hexagonal SrGa₂ (space group P6/mmm, No. 191); r2SCAN; interband ε2 (3 eV): 15; interband ε2 (5 eV): 6.5
cubic Ba₂RhCuZn₆ (space group Fm3̄m, No. 225); r2SCAN; interband ε2 (3 eV): 11; interband ε2 (5 eV): 6.2